Simulation summary

With r2SCAN, we obtain for a nitrogen-for-oxygen substitution neighboring a chlorine-for-oxygen substitution in cuprite dicopper oxide (q = 0, point group Cs) (remark: the structure may be metastable in r2SCAN) a ⟨d(N–Cu)⟩ over 4 Cu neighbors of the defect N of 1.846 Å and a total magnetic moment (spin contribution) of 0 μ_B.